First-principles data

Formula; Symmetry; Theory; Field gradient Vzz (Ta) [×10²¹ V/m²]; Field gradient's asymmetry (Ta); Quadrupole coupling size (Ta) [MHz]; Highest NQR line (Ta) [MHz]; Field gradient Vzz (Ni) [×10²¹ V/m²]; Field gradient's asymmetry (Ni)
NiTaSi; Pnma; DFT-r2SCAN; 9.94; 0.47; 762; 159; 2.00; 0.21